DFT results

InRh2Zr (space group I4/mmm) by DFT (r2SCAN) => bulk modulus B 183 GPa
BiAsTe3 (space group P21/m) by r2SCAN+rVV10 => bulk modulus B 30 GPa
Mo3Si4U2 (space group P21/c) by DFT (r2SCAN) => bulk modulus B 163 GPa
Al8Mn4U (space group I4/mmm) by DFT (r2SCAN) => bulk modulus B 101 GPa
ScRhIrIn (space group F-43m) by DFT (r2SCAN) => bulk modulus B 179 GPa
MgFeIn4 (space group Pmma) by DFT (r2SCAN) => bulk modulus B 53 GPa
InPtTh (space group P-62m) by DFT (r2SCAN) => bulk modulus B 123 GPa
As3GeTe4Y8 (space group R-3m) by r2SCAN+rVV10 => bulk modulus B 73 GPa
Zn3Fe3(AsO4)4 (space group P21/c) by r2SCAN+U => bulk modulus B 65 GPa
Mg2Zn4Zr (space group Immm) by DFT (r2SCAN) => bulk modulus B 76 GPa
SrSeO4 (space group Cmcm) by DFT (r2SCAN) => bulk modulus B 52 GPa
C10H14B2Cl4N2O4Pt (space group P-1) by r2SCAN+rVV10 => bulk modulus B 17 GPa
AuZnZr4 (space group P4/mmm) by DFT (r2SCAN) => bulk modulus B 114 GPa
F6PbZn (space group R-3) by DFT (r2SCAN) => bulk modulus B 26 GPa
Mg2Pt9Zn (space group P4/mmm) by DFT (r2SCAN) => bulk modulus B 214 GPa
Al4Pd2Sr3 (space group C2/m) by DFT (r2SCAN) => bulk modulus B 49 GPa
Sr2RhIrO8 (space group P-1) by DFT (r2SCAN) => bulk modulus B 69 GPa
Mn3SnTa2 (space group P63/mmc) by DFT (r2SCAN) => bulk modulus B 134 GPa
Al2Ba3F12 (space group Pnnm) by DFT (r2SCAN) => bulk modulus B 66 GPa
Ca2CuO6Ta (space group P21/m) by DFT (r2SCAN) => bulk modulus B 123 GPa
Bi4InS7 (space group Cm) by r2SCAN+rVV10 => bulk modulus B 42 GPa
O4PbU (space group Pbcm) by DFT (r2SCAN) => bulk modulus B 86 GPa
CRh6Sc2 (space group Fm-3m) by DFT (r2SCAN) => bulk modulus B 222 GPa
As3Ba3Ga (space group Pnma) by r2SCAN+rVV10 => bulk modulus B 41 GPa
Cr2CuRh9 (space group P4/mmm) by DFT (r2SCAN) => bulk modulus B 240 GPa
C8H5F (space group P21) by r2SCAN+rVV10 => bulk modulus B 10 GPa
Cs2LiNbS4 (space group P-1) by r2SCAN+rVV10 => bulk modulus B 20 GPa
Ba2ZnSb2 (space group Ibam) by r2SCAN+rVV10 => bulk modulus B 36 GPa
IrPtSi4Y2 (space group Amm2) by DFT (r2SCAN) => bulk modulus B 140 GPa
GeSbSe (space group Pnna) by r2SCAN+rVV10 => bulk modulus B 24 GPa
Pb2ZrTiO6 (space group P4mm) by DFT (r2SCAN) => bulk modulus B 108 GPa [observed: PbZr0.5Ti0.5O3 (alloy): bulk modulus 76 GPa (ceramic, sample possibly porous)]
RhSnS3 (space group P21/m) by r2SCAN+rVV10 => bulk modulus B 49 GPa